Simulation summary

When Sc4Ru3Cu [P4/mmm] is calculated with DFT-r2SCAN, the bulk modulus B is 137 GPa.

We ran DFT-r2SCAN on LiZnInF6 [P42nm] and found that its mh* (ab plane) is 2.4 m_e.